Simulation summary

## NaLiPtH₄ (I4̄m2, No. 119)
PW91 results
remark: doubtful: it includes the strain energy of another functional's geometry
energy of mixing from Na2PtH4 and Li2PtH4 in the I4/mmm structure: 22.82 meV/atom

## Y₂GeSiO₇ (Cm, No. 8)
MACE-MPA-0+D3(BJ) (machine-learned potential) results
elastic Debye temperature: 473.4 K

## CdZn2TeSe2 (P3m1)
DFT (PBEsol) results
remark: doubtful: it includes the strain energy of another functional's geometry
energy of mixing from CdZn2Se3 and CdZn2Te3 in the P3m1 structure: 13.34 meV/atom

## ordered In₀.₅Ga₀.₅As (P1, No. 1), neutral vacancy on the As sublattice (V_As) (site 3 of 6), 24-atom cell
DFT (LDA) results
computed gap between filled and empty levels: 0.000 eV

## fct CoPt, (110) surface plane, 9.4 Å film
DFT (PBEsol) results
work function: 5.22 eV

## Sc3InN4 (C2/m)
DFT (PBEsol) results
volume: 11.6 Å³/atom

## LiPt₃CdZn₃ (P4̄m2, No. 115), Au replacing Li (Au_Li), 1 in 4
DFT (PBE) results
remark: doubtful: it includes the strain energy of another functional's geometry
substitution energy: 1.30 eV

## Ti₃VCo₈Sn₄ (Pm3̄m, No. 221)
DFT (PBEsol) results
remark: doubtful
formation energy: -0.35 eV/atom

## LiGa₃ (Pm3̄m, No. 221), Hf replacing Li (Hf_Li), 1 in 8
DFT (r2SCAN) results
substitution energy: -0.73 eV

## PtSSe (P3m1, No. 156)
DFT (LDA) results
remark: doubtful: it includes the strain energy of another functional's geometry
formation energy: -0.45 eV/atom

## yttrium arsenide, (001)-oriented slab, about 12 Å thick
hybrid DFT (HSE06) results
remark: doubtful: this k-mesh is coarse for a metal
work function: 4.03 eV

## Sn₂Si₄C₅Ge (Pm, No. 6), neutral C-on-Sn antisite (C_Sn) (4-fold site), 24-atom cell, from the pure elements
DFT (LDA) results
remark: doubtful: it includes the strain energy of another functional's geometry
formation energy: 2.32 eV

## C40 niobium disilicide, (0001) surface plane, 8.8 Å film
DFT (PBEsol) results
density of states within about 0.2 eV of the Fermi level: 0.762 states/eV per atom

## NiZnAl₄ (I422, No. 97)
optB88-vdW results
density of states within about 0.4 eV of the Fermi level: 0.370 states/eV per atom

## PtNiGe (Pmmn, No. 59), Cu replacing Ni (Cu_Ni), 8.33% Cu
DFT (r2SCAN) results
density of states within about 0.4 eV of the Fermi level: 0.416 states/eV per atom

## BaAl4 (I4/mmm), K substituting for Ba, 1 in 5
DFT (PBEsol) results
lattice constant a: 4.489 Å
lattice constant c: 11.37 Å
mean distance from the doped site to its 16 nearest neighbours: 3.529 Å
change in volume per atom: -0.542 %

## ordered Si₀.₅Ge₀.₅C (P4̄m2, No. 115)
CHGNet 0.3.0 (machine-learned potential) results
shear modulus (Hill average): 48.36 GPa
Young's modulus (Hill average): 130.8 GPa
energy of mixing from SiC and GeC in the F-43m structure: -20.78 meV/atom
Poisson's ratio (Hill average): 0.353
longitudinal speed of sound in a polycrystal: 6.809 km/s
transverse speed of sound in a polycrystal: 3.247 km/s

## W2SSe3 (Pmc21)
r2SCAN+D3(BJ) results
computed band gap: 1.08 eV

## Ni₃RuSi₈ (Pm3̄m, No. 221)
DFT (PBEsol) results
density of states within about 0.4 eV of the Fermi level: 0.246 states/eV per atom

## tetragonal zirconium dihydride, neutral H self-interstitial (Hᵢ), 24-atom cell, H-rich
DFT (PBEsol) results
formation energy: 0.29 eV

## Sr₂SbVO₆ (Pm, No. 6)
DFT (PBE) results
net magnetic moment: 0.07 μB/atom

## RbTl₃Ga₄Se₄Te₄ (C222, No. 21)
rSCAN results
remark: doubtful: it includes the strain energy of another functional's geometry
energy of mixing from TlGaSeTe and RbGaSeTe in the Fmmm structure: 1.655 meV/atom

## bcc vanadium, (110) surface plane, 12.7 Å film
DFT (PBE) results
density of states within about 0.2 eV of the Fermi level: 1.702 states/eV per atom

## MgIn2Se4 (R-3m), sheet, 1 layer
HSEsol results
computed smallest direct gap: 1.580 eV